Calculated properties

Holes in double perovskite Ba2YBiO6 (Fm-3m) was studied in r2SCAN + spin-orbit coupling, where its thermoelectric power (TEP) at 600 K with doping of 1e+18 per cubic centimetre equals 817 μV K⁻¹, its thermoelectric power (TEP) at 600 K with doping of 1e+19 per cubic centimetre equals 619 μV K⁻¹, its thermoelectric power (TEP) at 600 K with doping of 1e+20 per cubic centimetre equals 421 μV K⁻¹ and its thermoelectric power (TEP) at 600 K with doping of 1e+21 per cubic centimetre equals 224 μV K⁻¹.